Calculated properties

At the DFT-r2SCAN level, CoIn2Sc [#225] shows a bulk modulus of 77 GPa. At the DFT-r2SCAN level, Lu2O7Zr2 [#38] shows a bulk modulus of 196 GPa. At the DFT-r2SCAN level, BaCrO6RuSr [#186] shows an energy above competing phases of 15 meV/atom. According to DFT-r2SCAN, a (01-12)-oriented surface of Co3Zr [#166] has a work function of 4.03 eV. At the diffusion Monte Carlo on cohesion (with LDA's fixed nodes) level, PON [I212121] shows a cohesive energy by diffusion Monte Carlo of 4.90 eV per atom. At the DFT-r2SCAN level, Fe3O6Sr2Te [#139] shows a volume of 19.7 Å³/atom. According to DFT-r2SCAN, sinhalite (AlBMgO4) has an energy of formation of -3.03 eV/atom. According to DFT-r2SCAN, ordered Sr0.8Ca0.2FeO3 [#83] has a density of 5.46 g/cm³, an energy above competing phases of 7 meV/atom, a cohesive energy of 5.28 eV/atom and a states at Fermi level of 0.17 per eV per atom. At the r2SCAN+U level, Fe2NiO4 [#28] shows a net moment of 0.00 μB/atom. Experimentally, Fe2NiO4 (spinel, Fd-3m) has a saturation moment per atom of 0.314 μB. According to r2SCAN+rVV10, Pb2PoS [#194] has a shear modulus of 22 GPa and a Young's modulus of 58 GPa. At the DFT-r2SCAN level, the (110) surface of Mn3Cu2 [I4/mmm] shows a work function of 4.80 eV. According to DFT-r2SCAN, Cr2Ge [#140] has a density of 6.40 g/cm³, an energy above competing phases of 104 meV/atom, a cohesive energy of 3.52 eV/atom and a states at Fermi level of 0.65 per eV per atom.